{"compound": "cubic Pd3Sn2S2", "space_group": "I213", "method": "DFT-LDA", "density of states within about 0.4 eV of the Fermi level [states/eV per atom]": 0.354}
{"compound": "orthorhombic PtNi5Al6", "space_group": "Cmmm", "system": "neutral Ni vacancy (site 3 of 3), periodic cell with 36 atoms", "method": "HSE", "density of states within about 0.4 eV of the Fermi level [states/eV per atom]": 0.296}
{"compound": "trigonal RhCo", "space_group": "P3m1", "method": "vdW-DF-cx", "density of states within about 0.4 eV of the Fermi level [states/eV per atom]": 1.334, "spin polarisation near the Fermi level [%]": -12.39, "largest spin moment on one atom [μB]": 1.766}
{"compound": "rhombohedral Sc4AgZn2Al", "space_group": "R-3m", "method": "HSE", "density of states within about 0.4 eV of the Fermi level [states/eV per atom]": 0.507}
{"compound": "trigonal ordered Hf0.8Zr0.2Se1.2Te0.8", "space_group": "P3m1", "system": "neutral Se self-interstitial, periodic cell with 45 atoms", "method": "HSE06+D3(BJ)", "density of states within about 0.4 eV of the Fermi level [states/eV per atom]": 0.096}
{"compound": "cubic TiCu2", "space_group": "Fd-3m", "system": "Pd at the Cu position, 1 out of 16", "method": "optB86b-vdW", "density of states within about 0.4 eV of the Fermi level [states/eV per atom]": 1.097, "spin polarisation near the Fermi level [%]": 32.90, "net spin moment of the cell [μB]": 13.65, "largest spin moment on one atom [μB]": 1.105}
{"compound": "tetragonal YTaCo4B4", "space_group": "P4/mmm", "method": "GGA-PBEsol", "density of states within about 0.4 eV of the Fermi level [states/eV per atom]": 0.540}
{"compound": "PdCoO2 delafossite", "system": "Ca at the Co position, 1 out of 7", "method": "HISS", "remark": "doubtful", "density of states within about 0.4 eV of the Fermi level [states/eV per atom]": 0.067}
{"compound": "trigonal Pt4PdCu7", "space_group": "P-3m1", "method": "HSE12s", "density of states within about 0.4 eV of the Fermi level [states/eV per atom]": 0.281}
{"compound": "orthorhombic MnFe2Ga3", "space_group": "Cmmm", "method": "HSE", "density of states within about 0.4 eV of the Fermi level [states/eV per atom]": 0.266, "largest spin moment on one atom [μB]": 3.849}
{"compound": "SrNiSi", "space_group": "P213", "method": "DFT-LDA", "density of states within about 0.4 eV of the Fermi level [states/eV per atom]": 0.336}
{"compound": "hexagonal Ba6GaBi2", "space_group": "P-62m", "method": "HSE", "density of states within about 0.4 eV of the Fermi level [states/eV per atom]": 0.846}
{"compound": "rhombohedral MnCr2GeSe6", "space_group": "R3", "system": "neutral interstitial Xe atom, periodic cell with 30 atoms", "method": "GGA-PBEsol", "density of states within about 0.4 eV of the Fermi level [states/eV per atom]": 0.541, "spin polarisation near the Fermi level [%]": 12.25, "net spin moment of the cell [μB]": 24.99, "largest spin moment on one atom [μB]": 3.323}
{"compound": "Ta4W3Mo4", "space_group": "C2/m", "method": "HSE", "density of states within about 0.4 eV of the Fermi level [states/eV per atom]": 0.453}
{"compound": "trigonal TiSi2NbC4", "space_group": "P3m1", "system": "neutral Nb vacancy, periodic cell with 32 atoms", "method": "r²SCAN", "density of states within about 0.4 eV of the Fermi level [states/eV per atom]": 0.181}
{"compound": "monoclinic SrMgAg2Zn", "space_group": "C2", "method": "optB88-vdW", "density of states within about 0.4 eV of the Fermi level [states/eV per atom]": 0.484}